DFT results

Formula, Symmetry, Theory, Result
Sr3NiOs2O9, P-3m1, HSE06, max. abs. magnetic moment per Ni atom (within atomic spheres) 1.75 μ_B; max. abs. magnetic moment per Os atom (within atomic spheres) 1.31 μ_B; max. abs. magnetic moment per O atom (within atomic spheres) 0.17 μ_B
K3Ba2F8, Cmmm, HSE06, max. abs. magnetic moment per F atom (within atomic spheres) 0.27 μ_B
Y2CoO5, Pnma, HSE06, max. abs. magnetic moment per Co atom (within atomic spheres) 2.31 μ_B; max. abs. magnetic moment per O atom (within atomic spheres) 0.38 μ_B
K2CoPd2O6, C2/m, HSE06, max. abs. magnetic moment per Co atom (within atomic spheres) 2.63 μ_B
Cu3B6O12·H2O, Fdd2, HSE06, max. abs. magnetic moment per Cu atom (within atomic spheres) 0.78 μ_B
Na3Ba(NO3)4, R32, HSE06, max. abs. magnetic moment per N atom (within atomic spheres) 0.11 μ_B
Fr2KCrF6, Fm-3m, HSE06, max. abs. magnetic moment per Cr atom (within atomic spheres) 2.45 μ_B
CuPtO2, Pmmm, HSE06, max. abs. magnetic moment per Cu atom (within atomic spheres) 0.64 μ_B
ZnNiMnO(PO4)2, Pnma, HSE06, max. abs. magnetic moment per Mn atom (within atomic spheres) 2.36 μ_B; max. abs. magnetic moment per Ni atom (within atomic spheres) 1.69 μ_B
Ba7Fe5Ge2O20, R-3m, HSE06, max. abs. magnetic moment per Fe atom (within atomic spheres) 3.94 μ_B; max. abs. magnetic moment per O atom (within atomic spheres) 0.12 μ_B
MnOsSb2O6, P21/c, HSE06, max. abs. magnetic moment per Mn atom (within atomic spheres) 4.24 μ_B; max. abs. magnetic moment per Os atom (within atomic spheres) 0.97 μ_B
Cs2MoBr2F4, I4/mmm, HSE06, max. abs. magnetic moment per Mo atom (within atomic spheres) 1.05 μ_B